PET-OMat-S (machine-learned potential) gives Va_Se⁰ in a sheet of ordered InSe0.5S0.5 (pure-element reservoirs, 32-atom supercell) a formation energy of 2.12 eV.